Computed values

When Hf3ZrC4 (Pm-3m) is calculated with DFT-PBEsol, the computed electronic band gap is 0.00 eV.
When cubic ThHf₅N₈ (P4₃32) is calculated with DFT (r2SCAN), the computed electronic band gap is 1.38 eV.